{"compound": "Yb2Co3NiSi4", "space_group": "C222", "method": "DFT (PBEsol)", "volume [Å³/atom]": 14.1}
{"compound": "Hg1 In1 P1 Se1", "space_group": "#160", "method": "SOGGA", "bulk modulus [GPa]": 61}